Simulation summary

r2SCAN+rVV10 predicts that Hg2CdTe2S in Cmc21 has a total magnetic moment per atom of 0.00 μ_B/atom.

DFT (r2SCAN) predicts that Li4Ag4Au intermetallic in I4/mmm has a total magnetic moment per atom of 0.00 μ_B/atom.

r2SCAN+rVV10 predicts that AgMgGaTe3 in Cm has a total magnetic moment per atom of 0.00 μ_B/atom.

r2SCAN+rVV10 predicts that KCrS2 in R-3m (remark: the magnetic order is undecided) has a total magnetic moment per atom of 0.75 μ_B/atom.

hybrid DFT (HSE06) gives A-site-ordered perovskite SrCu3Sn4O12 (remark: the magnetic order is undecided) a total magnetic moment per atom of 0.15 μ_B/atom.

hybrid DFT (HSE06) gives Zn4Fe4Rh3SbO16 in C2/m a total magnetic moment per atom of 0.00 μ_B/atom.

r2SCAN+rVV10 predicts that PaScRu2 in Fm-3m has a total magnetic moment per atom of 0.00 μ_B/atom.

HSEsol predicts that olivine Cd2GeO4 has a total magnetic moment per atom of 0.00 μ_B/atom.

DFT (r2SCAN) predicts that Cu3Au2 intermetallic in P4/m has a total magnetic moment per atom of 0.00 μ_B/atom.

r2SCANh gives LaTaON2 in Fmmm a total magnetic moment per atom of 0.00 μ_B/atom.

r2SCAN+rVV10 predicts that Ge5Te6 in C2/m has a total magnetic moment per atom of 0.00 μ_B/atom.

r2SCAN+U predicts that Cr2TeO6 in P42/mnm has a total magnetic moment per atom of 0.00 μ_B/atom.